Calculated properties

monoclinic La$_2$Mo$_2$C$_3$ [No. 12]
functional: PET-MAD-S 1.6 (machine-learned potential)
lowest optical phonon at the zone centre (negative if imaginary): 87.78 cm⁻¹

tetragonal Pd$_2$AuCu$_3$ [No. 123]
functional: EAM (force field)
lowest optical phonon at the zone centre (negative if imaginary): 81.77 cm⁻¹

AgCuAl2S4 [I-42m]
functional: PET-MAD-S 1.6+D3(BJ) (machine-learned potential)
lowest optical phonon at the zone centre (negative if imaginary): 68.83 cm⁻¹

Ti4CN3 [P2/c]
functional: MACE-MPA-0 (machine-learned potential)
lowest optical phonon at the zone centre (negative if imaginary): 170.6 cm⁻¹

WMo2CrN4 [P-6m2]
functional: PBEsol
lowest optical phonon at the zone centre (negative if imaginary): 113.1 cm⁻¹

Pd3Au3Ag [P63/m]
functional: PBEsol
lowest optical phonon at the zone centre (negative if imaginary): 61.50 cm⁻¹

orthorhombic Co$_2$Pt$_2$Cu [No. 44]
functional: EAM (force field)
lowest optical phonon at the zone centre (negative if imaginary): 71.82 cm⁻¹

Sc2Pt2Ga3Al [Cm]
functional: SevenNet-0 (machine-learned potential)
lowest optical phonon at the zone centre (negative if imaginary): 42.46 cm⁻¹

rhombohedral PdNi$_2$Si$_4$ [No. 166]
functional: SevenNet-l3i5 (machine-learned potential)
lowest optical phonon at the zone centre (negative if imaginary): 48.48 cm⁻¹

rhombohedral TaW$_6$ [No. 148]
functional: PET-OMat-S (machine-learned potential)
lowest optical phonon at the zone centre (negative if imaginary): 133.5 cm⁻¹

V4W [R-3m]
functional: PET-OMat-S (machine-learned potential)
lowest optical phonon at the zone centre (negative if imaginary): 164.5 cm⁻¹

tetragonal PtAgCu$_2$ [No. 123]
functional: EAM (force field)
remark: doubtful: it relaxed to a cell whose proportions differ from the given one's by over 8%
lowest optical phonon at the zone centre (negative if imaginary): 81.32 cm⁻¹

InGaSe3 [C2/m]
functional: PET-OMat-S+D3(BJ) (machine-learned potential)
lowest optical phonon at the zone centre (negative if imaginary): 34.79 cm⁻¹

In2GaAl2As5 [C2]
functional: SevenNet-0 (machine-learned potential)
lowest optical phonon at the zone centre (negative if imaginary): 72.60 cm⁻¹

monoclinic Hf$_5$SSe$_8$Te [No. 8]
functional: PET-MAD-S 1.6+D3(BJ) (machine-learned potential)
lowest optical phonon at the zone centre (negative if imaginary): 48.63 cm⁻¹

tetragonal Rh$_2$PdSi$_2$ [No. 127]
functional: SevenNet-0 (machine-learned potential)
lowest optical phonon at the zone centre (negative if imaginary): 44.65 cm⁻¹

IrSnTe4 [C2/m]
functional: PET-MAD-S 1.6 (machine-learned potential)
lowest optical phonon at the zone centre (negative if imaginary): 53.89 cm⁻¹

tetragonal BaVNiP$_2$ [No. 119]
functional: MACE-MPA-0 (machine-learned potential)
lowest optical phonon at the zone centre (negative if imaginary): 87.02 cm⁻¹

monoclinic Ta$_8$Nb$_3$ [No. 12]
functional: PBEsol
lowest optical phonon at the zone centre (negative if imaginary): 66.12 cm⁻¹

tetragonal ordered Ta$_{0.625}$Nb$_{0.375}$ [No. 123]
functional: PET-OMAD-S (machine-learned potential)
lowest optical phonon at the zone centre (negative if imaginary): 32.01 cm⁻¹

tetragonal Sc$_4$CSn$_2$ [No. 139]
functional: PET-MAD-S 1.6 (machine-learned potential)
lowest optical phonon at the zone centre (negative if imaginary): 82.59 cm⁻¹

tetragonal Au$_3$Ag$_2$ [No. 139]
functional: PET-OMat-S (machine-learned potential)
lowest optical phonon at the zone centre (negative if imaginary): 42.49 cm⁻¹

orthorhombic Sc$_2$ZrN$_3$ [No. 71]
functional: SevenNet-l3i5 (machine-learned potential)
lowest optical phonon at the zone centre (negative if imaginary): 168.7 cm⁻¹

cubic ScRhCoIn [No. 216]
functional: PBEsol
lowest optical phonon at the zone centre (negative if imaginary): 178.1 cm⁻¹

VRh [P2/m]
functional: PET-OMat-S (machine-learned potential)
lowest optical phonon at the zone centre (negative if imaginary): 112.0 cm⁻¹

monoclinic VSnS$_4$ [No. 14]
functional: PET-OMat-S (machine-learned potential)
lowest optical phonon at the zone centre (negative if imaginary): -28.26 cm⁻¹

TiMnRhCo [F-43m]
functional: MACE-MPA-0 (machine-learned potential)
lowest optical phonon at the zone centre (negative if imaginary): 181.3 cm⁻¹

monoclinic Ga$_6$Te$_4$SeS [No. 8]
functional: MACE-MPA-0+D3(BJ) (machine-learned potential)
lowest optical phonon at the zone centre (negative if imaginary): 36.41 cm⁻¹

rhombohedral In$_3$GaP$_2$Sb$_2$ [No. 160]
functional: PET-MAD-S 1.6 (machine-learned potential)
lowest optical phonon at the zone centre (negative if imaginary): 32.50 cm⁻¹

rhombohedral TaNb$_6$Co$_6$ [No. 166]
functional: PET-OMat-S (machine-learned potential)
lowest optical phonon at the zone centre (negative if imaginary): 78.10 cm⁻¹

hexagonal Sc$_6$RuGe$_2$ [No. 189]
functional: PBEsol
lowest optical phonon at the zone centre (negative if imaginary): 97.64 cm⁻¹

tetragonal TaPd$_5$Al$_4$ [No. 123]
functional: PBEsol
lowest optical phonon at the zone centre (negative if imaginary): 59.49 cm⁻¹